Calculated properties

crystal & symmetry & case & functional & remark & result \\
\hline
hexagonal ZrS$_{2}$ & P6$_{3}$/mmc & - & DFT-LDA & - & energy relative to the Fm-3m structure -45.69 meV/atom \\
cubic Li$_{3}$La & Pm$\bar{3}$m & - & WC & doubtful: it includes the strain energy of another functional's geometry & energy relative to the Fm-3m structure 79.55 meV/atom \\
AuBi3 & Pm-3m & - & SevenNet-0 (machine-learned potential) & - & energy relative to the Fm-3m structure 3.41 meV/atom \\
cubic Ba$_{2}$AlTaO$_{6}$ & Fm$\bar{3}$m & initialized in the R$\bar{3}$ phase & DFT-LDA & - & energy relative to the Fm-3m structure 0.01 meV/atom; Poisson's ratio (Hill average) 0.254; longitudinal speed of sound in a polycrystal 6.603 km/s; transverse speed of sound in a polycrystal 3.793 km/s; elastic Debye temperature 543.8 K \\
hexagonal Na$_{2}$S & P6$_{3}$/mmc & - & DFT (PBEsol) & - & energy relative to the Fm-3m structure 88.34 meV/atom \\
monoclinic Cu$_{2}$Te & C2/c & - & SevenNet-l3i5 (machine-learned potential) & - & energy relative to the Fm-3m structure 10.42 meV/atom \\
tetragonal K$_{2}$SnCl$_{6}$ & - & - & DFT (PBEsol) & - & energy relative to the Fm-3m structure -5.31 meV/atom \\
Ni2In-type Rb$_{2}$S & - & - & DFT (PBE) & doubtful: it includes the strain energy of another functional's geometry & energy relative to the Fm-3m structure 90.80 meV/atom \\